Calculated properties

| Formula | System | Method | Remark | Result |
|---|---|---|---|---|
| native oxide of Co metal (wurtzite CoO(0001) model, 5.7 bridging OH groups per nm²) | reaction O-H* + Hf(NMe2)4 → O-Hf(NMe2)3* + HNMe2 (Hf(NMe2)4 = tetrakis(dimethylamido)hafnium) at a full inhibitor layer of bis(dimethylamino)dimethylsilane (bound by SiMe2(NMe2)2 + H* → SiC4H12N* + C2H7N; 2.8 per nm²), 10 Pa gas pressure, 1.40 nm² cell | transition-state theory on optB88-vdW//r2SCAN+rVV10 | not checked against measurements; from a constrained structure, not a true saddle; the final products' energy is unknown; this method nearly closes the oxide's gap; with estimated vibrations | common logarithm of the net per-site reaction rate in s⁻¹ at 150 °C, competition from other reactions ignored -66.4; common logarithm of the net per-site reaction rate in s⁻¹ at 250 °C, competition from other reactions ignored -54.8; common logarithm of the net per-site reaction rate in s⁻¹ at 350 °C, competition from other reactions ignored -46.8 |
| a-Al2O3 (7.2 OH/nm²) | reaction O-H* + SiMe2(NMe2)2 → O-SiMe2(NMe2)* + HNMe2 (SiMe2(NMe2)2 = bis(dimethylamino)dimethylsilane), 10 Pa gas pressure, 1.11 nm² cell | transition-state theory on rev-vdW-DF2//r2SCAN+rVV10 | this method missed its lab check on sticking probabilities; one patch of a glass that a learned potential made; the slab has a lower form | common logarithm of the net per-site reaction rate in s⁻¹ at 150 °C, competition from other reactions ignored -0.2; common logarithm of the net per-site reaction rate in s⁻¹ at 250 °C, competition from other reactions ignored -1.2; common logarithm of the net per-site reaction rate in s⁻¹ at 350 °C, competition from other reactions ignored -1.8 |
| hydroxylated monoclinic ZrO2(-111), with 4.5 bridging OH per nm², carrying the product of O-H* + MoOCl4 → O-MoOCl3* + HCl | reaction MoOCl3* + H2 → MoHCl3(OH)*, 1.33 nm² cell, gas at 10 Pa | transition-state theory on HSE06-D3(BJ)//r2SCAN+rVV10 | not checked against measurements; the product can fall back, so it assumes a further step that takes 1 s; with estimated vibrations | common logarithm of the net per-site reaction rate in s⁻¹ at 150 °C, competition from other reactions ignored -18.4; common logarithm of the net per-site reaction rate in s⁻¹ at 250 °C, competition from other reactions ignored -15.7; common logarithm of the net per-site reaction rate in s⁻¹ at 350 °C, competition from other reactions ignored -15.1; common logarithm of the net per-site reaction rate in s⁻¹ at 450 °C, competition from other reactions ignored -14.6 |
| bare TiN(100) | reaction [C4H9S]* + GaMe3 → Me* + [C4H9S]GaMe2 (GaMe3 = trimethylgallium) at a full inhibitor layer of butanethiol (bound by BuSH → C4H9S* + ½ H2; 5.6 per nm²), 1.78 nm² cell, gas at 10 Pa | transition-state theory on optB88-vdW//r2SCAN+rVV10 | not checked against measurements; from a constrained structure, not a true saddle; in the adsorbed product the ligand only bridges to the surface; its electronic state is in doubt; the products lie above the transition state; the reference layer relaxed to a lower form; the separated products may be too high; the top may be a constrained point on the way into the layer; with estimated vibrations | common logarithm of the net per-site reaction rate in s⁻¹ at 150 °C, competition from other reactions ignored -23.3; common logarithm of the net per-site reaction rate in s⁻¹ at 250 °C, competition from other reactions ignored -17.7; common logarithm of the net per-site reaction rate in s⁻¹ at 350 °C, competition from other reactions ignored -14.4 |